DFT results

At the RPBE level, the (110) surface of tetragonal PdNiAu2 intermetallic (P4/mmm) (film 6.2 angstroms in thickness) (remark: doubtful: it includes the strain energy of another functional's geometry) shows a specific surface energy of 1.26 J m-2.
In the lab, Co (Fm-3m) shows a mean surface energy of 2.282 J/m² (high temperature, near melting point). At the DFT (PBEsol) level, the (111) surface of cubic Co (cobalt metal) (Fm-3m) (film 8.0 angstroms in thickness) shows a specific surface energy of 2.43 J m-2.
At the DFT (PBEsol) level, the (001) surface of W2C (Pbcn) (5.2 Å film) shows a specific surface energy of 3.51 J m-2.
At the SevenNet-l3i5 (machine-learned potential) level, the (11-20) surface of rhombohedral BP (boron monophosphide) (R-3m) (film 6.4 angstroms in thickness) shows a specific surface energy of 1.65 J m-2.
According to PET-OMat-S (machine-learned potential), the CuAu-type NiPt (110) surface (film 7.6 angstroms in thickness) has a specific surface energy of 2.13 J m-2.
According to revPBE, the tetragonal WGeSi (110) surface (I4mm) (film 9.3 angstroms in thickness) (remark: doubtful: it includes the strain energy of another functional's geometry) has a specific surface energy of 1.84 J m-2.
At the SevenNet-l3i5 (machine-learned potential) level, the monoclinic Sc2TiSiO7 (010) surface (Cm) (film 13.0 angstroms in thickness) shows a specific surface energy of 1.19 J m-2.
When Cd (phase not stated) is measured, the mean surface energy is 0.67 J/m² (573 K). According to DFT (PBEsol), the hcp elemental cadmium (0001) surface (P6_3/mmc) (film 15.9 angstroms in thickness) has a specific surface energy of 0.35 J m-2.
According to DFT-LDA, the (100) surface of beta-Li2SO4 (P21/c) (8.1 Å film) (remark: doubtful: it includes the strain energy of another functional's geometry) has a specific surface energy of 0.36 J m-2.
At the MACE-MPA-0 (machine-learned potential) level, the (010) surface of monoclinic scandium copper indium oxide (ScCu3In2O6) (C2/m) (film 14.8 angstroms in thickness) shows a specific surface energy of 0.86 J m-2.
At the DFT (PBE) level, the rutile vanadium(IV) oxide (001) surface (film 5.7 angstroms in thickness) shows a specific surface energy of 0.97 J m-2.
According to PET-OMat-S (machine-learned potential), the (0001) surface of trigonal Te (tellurium) (P3_121) (film 8.0 angstroms in thickness) has a specific surface energy of 0.43 J m-2.